DFT results

We ran r2SCAN on an O atom (neighbours Zn at 1.93 Å (which has 4 O), Ga at 1.95 Å (4 O), Zn at 2.11 Å (5 O), In at 2.22 Å (6 O); 3.79 Å from the defect) at interstitial H (charge -1; as H on metal; nearest metals Ga at 1.9 Å, In at 1.9 Å, Ga at 3.2 Å, Ga at 3.2 Å and Ga at 3.4 Å) in amorphous InGaZnO4 (remark: such values missed their lab check; a learned potential made the glass; usually not the lowest form at this charge; includes a lasting rearrangement of the glass) and found that its electric quadrupole coupling constant C_Q of the O-17 nucleus is 1.82 MHz and its electric-field-gradient (EFG) asymmetry η is 0.71.